First-principles data

TASK gives RbMg4P3 (P4/mmm) (remark: doubtful) a reciprocal of the direction-averaged inverse hole effective mass of 0.933 m_e.

CHGNet 0.3.0 (machine-learned potential) predicts that Rb2VCl3F (Immm) (+0.8% uniaxial strain along [001]) (remark: not the ground state) has a min. optical phonon freq. at Γ (imag. as negative) of 20.84 cm⁻¹.

WC gives BaLa (Cmmm) a cell volume per atom of 42 A^3/atom.

PET-OMat-S (machine-learned potential) predicts that GaAs (P42/mnm) (ε_biax = +1.2% in the (001) plane) has an E_strain of 2.468 meV per atom and an average of the two in-plane principal stresses (tension taken as positive) of 1.263 GPa.

r²SCAN+SOC gives RbNa2SbSeS3 (Cm) a calculated E_g of 2.4 eV.

rVV10 predicts that ordered AgBr0.5Cl1.5 (Pm) has an electronic DOS in a window of about ±0.4 eV centered on the Fermi energy of 0.650 states/eV per atom.

r²SCAN+SOC predicts that Cs2InGaSe4 (C2) has an electron band mass of 0.31 m_e.

GGA-PBEsol gives Cs2Ga2BrCl5 (P1) an average Br nearest-neighbor distance of 2.397 Å.

GGA-PBEsol predicts that TiTa3C2 (P3m1) (remark: doubtful: the cell is unstable against strain in DFT) has a single-crystal elastic constant C11 of 442.5 GPa, a single-crystal elastic constant C12 of 162.7 GPa, a single-crystal elastic constant C13 of 110.2 GPa, a single-crystal elastic constant C33 of 461.5 GPa and a single-crystal elastic constant C44 of -613.1 GPa.

rVV10 predicts that MoO2I2 (C2/c) has an electronic DOS in a window of about ±0.2 eV centered on the Fermi energy of 0.208 states/eV per atom.

HSEsol predicts that Ta2PtAl3 (R-3m) has an electronic DOS in a window of about ±0.2 eV centered on the Fermi energy of 0.336 states/eV per atom.

DFT-LDA gives InGa4P3As2 (R3m) (uniaxial [11-20] strain of +1%) a calculated direct band gap of 0.575 eV.

PET-OMat-S (machine-learned potential) predicts that Mo6GeSi2 (P-62m) has a compression modulus of 227 GPa.

AM05 gives FeCo2NiB2 (Fmm2) a total magnetic moment per atom of 0.7 μ_B/atom.

GGA-PBEsol predicts that SrPt2Al (R-3m) (remark: without LO-TO splitting) has a highest-frequency Γ mode without LO–TO splitting of 320 cm⁻¹.

HISS gives SrLa2InN (P4/mmm) a cell volume per atom of 28 A^3/atom.